DFT results

At the r2SCAN meta-GGA level, the (0001) surface of BiTiSbO6 (space group P-31c) (ending in half a plane of Bi over 3 O) shows a surface energy σ of 0.62 J/m². At the r2SCAN meta-GGA level, the (100) surface of RuGa3 (space group P42/mnm) (ending in half a plane of Ga over RuGa2) shows a surface energy σ of 1.57 J/m². At the r2SCAN meta-GGA level, the (111) surface of Ba2SmReO6 (space group Fm-3m) (ending in half a plane of Sm over Ba) shows a surface energy σ of 1.31 J/m². According to r2SCAN meta-GGA, the (10-11) surface of HfNb2C3 (space group P-3m1) (ending in half a plane of C over Nb, C and Hf) has a surface energy σ of 2.44 J/m². According to r2SCAN meta-GGA, the (01$\bar{1}$2) face of MgGeO$_{3}$ ilmenite (outermost layer O, subsurface O and Mg) has a surface energy σ of 1.44 J/m². At the r2SCAN meta-GGA level, the (001) face of Nb$_{2}$Pt$_{3}$ (space group Immm) (outermost layer Pt, subsurface Nb) shows a surface energy σ of 2.60 J/m². At the r2SCAN meta-GGA level, the (010) face of Ti$_{6}$N$_{5}$ (space group C2/m) (outermost layer half a layer of Ti$_{2}$N, subsurface Ti$_{2}$N$_{2}$) shows a surface energy σ of 2.47 J/m². According to r2SCAN meta-GGA, the (0001) surface of SrPdWO6 (space group P312) (ending in half a plane of Sr over 3 O) has a surface energy σ of 0.89 J/m². According to r2SCAN meta-GGA, the (001) face of BaCrN$_{3}$ (space group P2$_{1}$/m) (outermost layer N, subsurface N and Ba) has a surface energy σ of 0.67 J/m². At the r2SCAN+rVV10 level, the (010) face of AgCd$_{2}$GaSe$_{2}$S$_{2}$ (space group Cm) (outermost layer AgCd$_{2}$GaSe$_{2}$S$_{2}$, subsurface AgCd$_{2}$GaSe$_{2}$S$_{2}$) shows a surface energy σ of 0.35 J/m². At the r2SCAN meta-GGA level, the (0001) face of takedaite (Ca$_{3}$(BO$_{3}$)$_{2}$) (outermost layer BO$_{3}$, subsurface 3 Ca) shows a surface energy σ of 0.69 J/m². According to r2SCAN meta-GGA, the (10$\bar{1}$0) face of Hf$_{5}$Si$_{3}$N (space group P6$_{3}$/mcm) (outermost layer Si, subsurface Hf) has a surface energy σ of 2.17 J/m². At the r2SCAN meta-GGA level, the (103) face of CuGaAl$_{4}$Se$_{8}$ (space group P$\bar{4}$2m) (outermost layer half a layer of CuGa, subsurface 2 Se) shows a surface energy σ of 0.61 J/m². At the r2SCAN meta-GGA level, the (105) surface of tetragonal BaO2 (space group I4/mmm) (ending in half a plane of BaO2 over BaO2) shows a surface energy σ of 0.60 J/m². At the r2SCAN+rVV10 level, the (010) face of ordered Mg$_{0.5}$Zn$_{0.5}$Se (space group Pmn2$_{1}$) (outermost layer ZnSe, subsurface MgSe) shows a surface energy σ of 0.54 J/m². At the r2SCAN meta-GGA level, the (10$\bar{1}$0) face of NiTa$_{3}$S$_{6}$ (space group P6$_{3}$22) (outermost layer half a layer of Ta$_{2}$S$_{4}$, subsurface NiTa$_{2}$S$_{4}$) shows a surface energy σ of 1.39 J/m². At the r2SCAN meta-GGA level, the (12-2) surface of K6Pb2O5 (space group P-1) (ending in O over K6Pb2O4) shows a surface energy σ of 0.40 J/m². According to r2SCAN+U, the (010) face of HfMoO$_{4}$ (space group C2/m) (outermost layer O, subsurface HfMoO$_{2}$) has a surface energy σ of 1.32 J/m². At the r2SCAN+rVV10 level, the (100) face of In$_{4}$Se$_{3}$S$_{2}$ (space group C2/m) (outermost layer half a layer of Se, subsurface In) shows a surface energy σ of 0.32 J/m². According to r2SCAN+rVV10, the (01-1) surface of C14H6K2O18Tb2 (space group P-1) (ending in H (out of HO) over half a plane of H, K, O, O (out of HO) and H) has a surface energy σ of 0.37 J/m². According to r2SCAN meta-GGA, the (110) face of Cu$_{3}$Al (space group P4/mmm) (outermost layer half a layer of Cu, subsurface CuAl) has a surface energy σ of 1.73 J/m². At the r2SCAN+rVV10 level, the (110) face of In$_{2}$GeSe$_{4}$ (space group C2/m) (outermost layer Se, subsurface In) shows a surface energy σ of 0.37 J/m². At the r2SCAN+U level, the (001) surface of La2NiO4 (space group P42/ncm) (ending in 2 O over 2 La) shows a surface energy σ of 1.15 J/m². At the r2SCAN meta-GGA level, the (110) face of GeV$_{4}$Se$_{8}$ (space group I$\bar{4}$m2) (outermost layer 2 Se, subsurface 2 Se and 2 V) shows a surface energy σ of 0.24 J/m². At the r2SCAN meta-GGA level, the (110) face of Ca$_{3}$Ir$_{4}$Si$_{4}$ (space group I$\bar{4}$3m) (outermost layer half a layer of Ca, subsurface Si) shows a surface energy σ of 1.63 J/m². According to r2SCAN meta-GGA, the (131) surface of Mn2Ir (space group Cmcm) (ending in Mn2Ir over Mn2Ir) has a surface energy σ of 2.02 J/m². Measurements on TiC (Fm-3m) find a mean surface energy of 1.19 J/m² (polycrystal). According to r2SCAN meta-GGA, the (111) surface of rock-salt TiC (space group Fm-3m) (ending in half a plane of C over Ti) has a surface energy σ of 4.51 J/m². According to r2SCAN+rVV10, the (0001) face of BaCa$_{2}$P$_{2}$ (space group P$\bar{3}$m1) (outermost layer Ca, subsurface P) has a surface energy σ of 0.68 J/m². According to r2SCAN meta-GGA, the (010) face of Y$_{2}$As$_{4}$O$_{9}$ (space group P$\bar{1}$) (outermost layer YO, subsurface AsO) has a surface energy σ of 0.73 J/m². At the r2SCAN meta-GGA level, the (10-10) surface of Au3In2 (space group P-3m1) (ending in half a plane of Au over AuIn) shows a surface energy σ of 0.81 J/m². At the r2SCAN meta-GGA level, the (110) surface of Sr8Mn2FeN8 (space group C2/m) (ending in Sr over N) shows a surface energy σ of 0.80 J/m². According to r2SCAN meta-GGA, the (101) surface of SrRh2Ge2 (space group I4/mmm) (ending in Ge over Rh) has a surface energy σ of 1.41 J/m².